First-principles data

formula  space group  system  functional  remark  result
low-density a-InGaZnO$_{4}$ (ρ = 4.75 g/cm³)  -  Zn atom (bonded to 4 O at 1.89 to 1.96 Å), defect-free quenched configuration #5  LAK on r2SCAN geometries  such values missed their lab check; a learned potential made the glass  C_Q(⁶⁷Zn) 10.0 MHz
α-quartz SiO2  P3221  As on O's site, net spin 1 μB at charge +2 and 0 μB at charge +1, in a metastable form at charge +1  HISS  it has rearranged away from the named sites; a lower state was found; this method missed its lab check  (2+/+) level relative to the valence band maximum 3.93 eV; (2+/+) level's depth below the conduction band minimum 5.05 eV